First-principles data

## La4Au3Al (Pmm2)
DFT (r2SCAN) results
mean Bader basin volume (La): 24.9 Å³
mean Bader basin volume (Au): 32.4 Å³
mean Bader basin volume (Al): 27.9 Å³

## cubic Au4SrTe (F-43m)
DFT (r2SCAN) results
mean Bader basin volume (Sr): 17.4 Å³
mean Bader basin volume (Au): 21.2 Å³
mean Bader basin volume (Te): 29.4 Å³

## monoclinic Bi2O7Ti2 (C2/m)
DFT (r2SCAN) results
mean Bader basin volume (Bi): 19.4 Å³
mean Bader basin volume (Ti): 8.1 Å³
mean Bader basin volume (O): 15.1 Å³

## β-BaO6P2
DFT (r2SCAN) results
mean Bader basin volume (Ba): 24.3 Å³
mean Bader basin volume (P): 2.9 Å³
mean Bader basin volume (O): 16.0 Å³

## CaAu6Sn2 (P4/mmm)
DFT (r2SCAN) results
mean Bader basin volume (Ca): 16.2 Å³
mean Bader basin volume (Au): 21.8 Å³
mean Bader basin volume (Sn): 23.8 Å³

## orthorhombic BiS3Ti (Pnma)
r2SCAN+rVV10 results
mean Bader basin volume (Bi): 22.5 Å³
mean Bader basin volume (Ti): 9.7 Å³
mean Bader basin volume (S): 24.8 Å³

## monoclinic Al4O15Sc2Sr6 (C2)
DFT (r2SCAN) results
mean Bader basin volume (Sr): 16.4 Å³
mean Bader basin volume (Sc): 8.3 Å³
mean Bader basin volume (Al): 3.5 Å³
mean Bader basin volume (O): 15.8 Å³

## monoclinic Ca2MgSn3Te6 (C2/m)
r2SCAN+rVV10 results
mean Bader basin volume (Ca): 14.8 Å³
mean Bader basin volume (Mg): 7.4 Å³
mean Bader basin volume (Sn): 25.6 Å³
mean Bader basin volume (Te): 43.8 Å³

## monoclinic C4H11BBrF4N (P21/m)
r2SCAN+rVV10 results
mean Bader basin volume (C): 8.9 Å³
mean Bader basin volume (H): 5.4 Å³
mean Bader basin volume (B): 1.0 Å³
mean Bader basin volume (N): 7.3 Å³
mean Bader basin volume (Br): 32.4 Å³
mean Bader basin volume (F): 15.3 Å³

## tetragonal Au3MgZr2 (P4/mmm)
DFT (r2SCAN) results
mean Bader basin volume (Mg): 5.7 Å³
mean Bader basin volume (Zr): 14.8 Å³
mean Bader basin volume (Au): 26.2 Å³

## rhombohedral InPu3Rb3S8 (R-3m)
r2SCAN+rVV10 results
mean Bader basin volume (Rb): 28.2 Å³
mean Bader basin volume (In): 15.7 Å³
mean Bader basin volume (Pu): 20.0 Å³
mean Bader basin volume (S): 32.3 Å³

## orthorhombic Al4Au2Sr (Pnma)
DFT (r2SCAN) results
mean Bader basin volume (Sr): 19.4 Å³
mean Bader basin volume (Au): 36.6 Å³
mean Bader basin volume (Al): 11.8 Å³

## C6H4N3Cl (P-1)
r2SCAN+rVV10 results
mean Bader basin volume (C): 8.6 Å³
mean Bader basin volume (H): 5.6 Å³
mean Bader basin volume (N): 13.7 Å³
mean Bader basin volume (Cl): 28.0 Å³

## orthorhombic Cu2LaMg5 (Immm)
DFT (r2SCAN) results
mean Bader basin volume (La): 27.0 Å³
mean Bader basin volume (Mg): 11.8 Å³
mean Bader basin volume (Cu): 44.0 Å³

## monoclinic Ba2NpS6Sn (P21/c)
r2SCAN+rVV10 results
mean Bader basin volume (Ba): 26.7 Å³
mean Bader basin volume (Np): 18.7 Å³
mean Bader basin volume (Sn): 14.3 Å³
mean Bader basin volume (S): 29.1 Å³

## rhombohedral Ag2O6TeTi (R3)
DFT (r2SCAN) results
mean Bader basin volume (Ag): 18.1 Å³
mean Bader basin volume (Ti): 7.0 Å³
mean Bader basin volume (Te): 8.8 Å³
mean Bader basin volume (O): 13.3 Å³

## hexagonal AsBiK2Rb4 (P-6m2)
r2SCAN+rVV10 results
mean Bader basin volume (Rb): 35.4 Å³
mean Bader basin volume (K): 28.2 Å³
mean Bader basin volume (Bi): 80.2 Å³
mean Bader basin volume (As): 69.2 Å³

## hexagonal F6Fr2Yb (P-62m)
DFT (r2SCAN) results
mean Bader basin volume (Fr): 35.6 Å³
mean Bader basin volume (Yb): 11.3 Å³
mean Bader basin volume (F): 14.3 Å³

## rhombohedral LaSn6Sr (R-3m)
DFT (r2SCAN) results
mean Bader basin volume (Sr): 19.5 Å³
mean Bader basin volume (La): 24.1 Å³
mean Bader basin volume (Sn): 30.7 Å³

## La2Ni2Sb (P4/mbm)
DFT (r2SCAN) results
mean Bader basin volume (La): 22.1 Å³
mean Bader basin volume (Ni): 18.4 Å³
mean Bader basin volume (Sb): 30.9 Å³

## rhombohedral AsAuSn2 (R-3m)
DFT (r2SCAN) results
mean Bader basin volume (Au): 25.9 Å³
mean Bader basin volume (Sn): 21.2 Å³
mean Bader basin volume (As): 25.3 Å³

## orthorhombic GaIn2Rh2 (Immm)
DFT (r2SCAN) results
mean Bader basin volume (Rh): 19.1 Å³
mean Bader basin volume (In): 18.0 Å³
mean Bader basin volume (Ga): 13.6 Å³

## Li3Rh3GeO8 (R-3m)
DFT (r2SCAN) results
mean Bader basin volume (Li): 3.1 Å³
mean Bader basin volume (Rh): 12.0 Å³
mean Bader basin volume (Ge): 6.1 Å³
mean Bader basin volume (O): 12.2 Å³

## Li4MnNb2WO12 (P1)
r2SCAN+U results
mean Bader basin volume (Li): 3.0 Å³
mean Bader basin volume (Mn): 6.7 Å³
mean Bader basin volume (Nb): 9.0 Å³
mean Bader basin volume (W): 8.5 Å³
mean Bader basin volume (O): 13.0 Å³

## monoclinic Fe3O10P2 (P21/c)
r2SCAN+U results
mean Bader basin volume (Fe): 7.6 Å³
mean Bader basin volume (P): 2.7 Å³
mean Bader basin volume (O): 14.4 Å³

## monoclinic O4SSn (P21/c)
DFT (r2SCAN) results
mean Bader basin volume (Sn): 23.4 Å³
mean Bader basin volume (S): 3.5 Å³
mean Bader basin volume (O): 15.8 Å³

## tetragonal As2PRbZn4 (P4/mmm)
DFT (r2SCAN) results
mean Bader basin volume (Rb): 28.2 Å³
mean Bader basin volume (Zn): 14.4 Å³
mean Bader basin volume (As): 32.3 Å³
mean Bader basin volume (P): 23.1 Å³

## orthorhombic Ca3HLiSb2 (Pnma)
DFT (r2SCAN) results
mean Bader basin volume (Li): 3.6 Å³
mean Bader basin volume (Ca): 15.3 Å³
mean Bader basin volume (Sb): 53.1 Å³
mean Bader basin volume (H): 13.0 Å³

## monoclinic CoN2Se2 (C2/m)
r2SCAN+rVV10 results
mean Bader basin volume (Co): 9.9 Å³
mean Bader basin volume (N): 17.1 Å³
mean Bader basin volume (Se): 25.5 Å³

## orthorhombic CH5N5O (Fdd2)
r2SCAN+rVV10 results
mean Bader basin volume (C): 4.6 Å³
mean Bader basin volume (H): 2.5 Å³
mean Bader basin volume (O): 17.9 Å³
mean Bader basin volume (N): 13.6 Å³

## monoclinic C3H7N9O (P21/c)
r2SCAN+rVV10 results
mean Bader basin volume (C): 5.6 Å³
mean Bader basin volume (H): 2.7 Å³
mean Bader basin volume (O): 14.7 Å³
mean Bader basin volume (N): 14.3 Å³

## rhombohedral Al4LaNiPt2 (R-3m)
DFT (r2SCAN) results
mean Bader basin volume (La): 24.6 Å³
mean Bader basin volume (Ni): 15.5 Å³
mean Bader basin volume (Pt): 31.9 Å³
mean Bader basin volume (Al): 9.0 Å³